{"formula": "ordered Sn₀.₈₇₅Si₀.₁₂₅", "sg": "No. 215", "xc": "DFT (LDA)", "density of states within about 0.2 eV of the Fermi level [states/eV per atom]": 0.067}
{"formula": "TiPt6Pd", "sg": "P4/mmm", "case": "+1% biaxial strain in the (001) plane", "xc": "LDA (VWN)+SOC", "density of states within about 0.2 eV of the Fermi level [states/eV per atom]": 0.985}
{"formula": "Ti₂VHfN₄", "sg": "No. 25", "xc": "optB86b-vdW", "density of states within about 0.2 eV of the Fermi level [states/eV per atom]": 0.560}
{"formula": "Ti₂SrC₂", "sg": "No. 139", "xc": "DFT-PBEsol", "density of states within about 0.2 eV of the Fermi level [states/eV per atom]": 0.439, "shear modulus (Hill average) [GPa]": 22.53, "Young's modulus (Hill average) [GPa]": 61.20, "elastic constant C11 [GPa]": 178.0, "elastic constant C12 [GPa]": 46.11, "elastic constant C13 [GPa]": 18.67}